At the LAK on r2SCAN geometries level, an H atom (neighbours Zn at 1.53 Å (which has 2 O); nearest O at 3.10 and 3.13 Å) at an O vacancy holding one H (charge -1; as H on metal; the missing O was bonded to 2 In and 1 Zn; nearest metals In at 1.4 Å, In at 2.4 Å, Zn at 2.6 Å, Ga at 3.1 Å and In at 3.7 Å) in amorphous InGaZnO4 of low density (4.75 g/cm³) (remark: such values missed their lab check, which had only other elements; a learned potential made the glass; metals trap two of the electrons, and in HSE06 such forms are almost never as stable as charge +1) shows a quadrupole coupling C_Q of ²H of 0.077 MHz and a field-gradient asymmetry η of 0.03.